Calculations on Hf substituting for Ba (site 1 of 2) in Ba3CaRu2O9 (space group P-3m1) (1 in 6) with DFT-PBEsol yield a substitution energy of -0.23 eV. With DFT-r2SCAN, we obtain for Ta at the Co position in Co2B (space group I4/mcm) (1 in 16) a substitution energy of 0.21 eV. With DFT-HSE06, we obtain for Mo at the Bi position (site 1 of 2) in Bi4SnLa8Te3 (space group R-3m) (1 in 8) a substitution energy of 6.12 eV. Calculations on S at the As position in B3As2Sb (space group I-4m2) (1 in 10) with DFT-PBEsol (remark: doubtful) yield a substitution energy of 1.28 eV. With DFT-HSE06, we obtain for Ra substituting for La (6-fold site) in La3AgO6 (space group P2/m) (1 in 12) (remark: doubtful: it includes the strain energy of another functional's geometry) a substitution energy of 5.97 eV. Calculations on Ti at the Si position in wurtz-stannite ZnCu2SiS4 (1 in 4) with DFT-HSE06 yield a substitution energy of -1.51 eV. Calculations on Cd at the Mg position (next to 2 Bi and 10 Mg) in BiMnMg14 (space group P-6m2) (1 in 42) with DFT-HSE06 (remark: doubtful: it includes the strain energy of another functional's geometry) yield a substitution energy of -0.06 eV. With SevenNet-l3i5 (machine-learned potential), we obtain for P at the N position (next to 1 Ti and 5 Zr) in ordered Zr0.75Ti0.25N (space group I4/mmm) (1 in 16) a substitution energy of 2.36 eV. Calculations on Se substituting for S (6-fold site) in BaHfS3 (space group Cmmm) (1 in 18) with MACE-MPA-0+D3(BJ) (machine-learned potential) yield a substitution energy of 0.38 eV. With DFT-PBEsol, we obtain for V substituting for S in monazite-type CaSO4 (space group P21/c) (1 in 4) a substitution energy of -0.37 eV. Calculations on Lu substituting for La in LiLa2FeO6 (space group R-3) (1 in 8) with DFT-HSE06 (remark: not the ground state) yield a substitution energy of 0.74 eV. Calculations on In substituting for Hg (site 3 of 5) in Hg5ZnTe6 (space group P3m1) (1 in 15) with r²SCAN+SOC (remark: doubtful) yield a substitution energy of 0.02 eV. With DFT-HSE06, we obtain for Sb at the Al position (site 1 of 3) in Al5W (space group P6322) (1 in 30) a substitution energy of 2.01 eV. With DFT-r2SCAN, we obtain for Cr at the W position in Al3Co3WTi (space group P-4m2) (1 in 4) a substitution energy of -0.28 eV. Calculations on O at the N position (site 4 of 4) in Ti2ZrN3 (space group P-3m1) (1 in 24) with DFT-PBEsol yield a substitution energy of -1.52 eV. Calculations on Fe at the Co position (next to 2 Co, 4 Cr and 6 Hf) in CoCrHf (space group Amm2) (1 in 12) with DFT-PBEsol yield a substitution energy of 0.06 eV. With DFT-PBEsol, we obtain for Si at the Ge position (4-fold site) in CuIr4Ca2Ge3 (space group C222) (1 in 9) a substitution energy of -0.56 eV. Calculations on In at the Al position in MoSi2-type AlAu2 (space group I4/mmm) (1 in 9) with DFT-r2SCAN yield a substitution energy of 0.80 eV. With DFT-PBEsol, we obtain for Bi at the Cr position in cubic Laves phase Cr2Nb (1 in 16) a substitution energy of 1.67 eV. Calculations on Pt substituting for Ir in CaIrO3 (space group P6322) (1 in 6) with DFT-r2SCAN yield a substitution energy of 0.59 eV. Calculations on S substituting for O (site 2 of 3) in alpha-BaZrP2O8 (space group C2/m) (1 in 32) with r²SCAN+rVV10 yield a substitution energy of 2.76 eV. Calculations on Cu at the Pt position in Pt4W (space group C2/m) (1 in 24) with PET-OMat-S (machine-learned potential) yield a substitution energy of 0.09 eV. Calculations on Zr at the Ga position in wolframite-type TaGaO4 (space group P2/c) (1 in 4) with DFT (LDA) (remark: doubtful: it includes the strain energy of another functional's geometry) yield a substitution energy of -2.93 eV. With DFT-PBEsol, we obtain for Lu at the La position in Al6Zn3La2 (space group P31m) (1 in 6) a substitution energy of 0.71 eV. Calculations on Ge at the Al position (5-fold site) in Al8Ag3Y3 (space group C2/m) (1 in 16) with PET-OMat-S (machine-learned potential) yield a substitution energy of -0.02 eV. Calculations on Pd at the Cu position in Al8CuPtRh2 (space group C222) (1 in 4) with DFT (LDA) (remark: doubtful: it includes the strain energy of another functional's geometry) yield a substitution energy of -1.19 eV. With DFT-HSE06, we obtain for Hf at the Zr position in ZrS (space group I41md) (1 in 18) a substitution energy of 0.38 eV. With DFT-r2SCAN, we obtain for Li substituting for Hg (site 2 of 3) in Hg3Zn2Se5 (space group Cm) (1 in 9) (remark: doubtful) a substitution energy of -1.30 eV. Calculations on S at the O position in SrB2MnO6 (space group R-3) (1 in 24) with DFT-r2SCAN yield a substitution energy of 3.85 eV. With vdW-DF-cx, we obtain for Al at the Ti position in 1T-TiTe2 (space group P-3m1) (1 in 9) (remark: doubtful: it includes the strain energy of another functional's geometry) a substitution energy of 1.54 eV. With DFT (LDA), we obtain for As at the N position (next to 1 Ta and 5 Zr) in TaZr5N6 (space group Pm) (1 in 12) (remark: doubtful: it includes the strain energy of another functional's geometry) a substitution energy of 5.56 eV. Calculations on Al substituting for Zn (site 3 of 4) in Hg3Zn5Te8 (space group Cm) (1 in 10) with DFT-PBEsol yield a substitution energy of 0.71 eV.